Ga5As4Sb (I-4) was studied in HSE06 hybrid DFT, where its calculated band-gap energy equals 1.2 eV. RaCrS2 (P4/nmm) was studied in r2SCAN meta-GGA, where its calculated band-gap energy equals 0.0 eV. Within HSE06 hybrid DFT, a film, in (10-10) orientation, of Mo2Zn (approximately 12 Å thick, {211} in cubic notation) is found to have a calculated band-gap energy of 0.0 eV. Within HSE03, the (100) surface of MgAg2Cu (I4/mmm) (thickness t = 8.0 Å) is found to have a calculated band-gap energy of 0.0 eV. ordered In0.25Al0.25Ga0.5As0.5P0.5 (Pm) was studied in SCAN, where its calculated band-gap energy equals 1.3 eV. The (110) surface of Pb3Sn2Se2Te3 (C2/m) (thickness t = 8.3 Å) was studied in MVS, where its calculated band-gap energy equals 1.1 eV. The (11-20) surface of CaPuO4 (R-3m) (thickness t = 7.7 Å) was studied in GGA-PBEsol (remark: doubtful), where its calculated band-gap energy equals 0.0 eV. The (001) surface of TiZnBi (I4/mmm) (13.7 Å film) was studied in GGA-PBEsol, where its calculated band-gap energy equals 0.0 eV.